When the (N(B)–Hᵢ) defect complex in hexagonal boron nitride (at the measured lattice, charge 0, spin 1/2, about Cs symmetry, nucleus: B with 3 N at 1.43 to 1.44 Å, 2.44 Å from the atom with the most spin, mean of 2 alike) is calculated with HSE06, the ¹¹B nuclear quadrupole coupling eQV_zz/h is 3.64 MHz, the nuclear quadrupole coupling asymmetry η is 0.11, the N↑ − N↓ in the atom's Voronoi cell is 0.018 electrons, the s-projected spin magnetization within the atom's PAW sphere is 0.003 electrons and the atomic p spin population ρp (PAW sphere) is 0.011 electrons.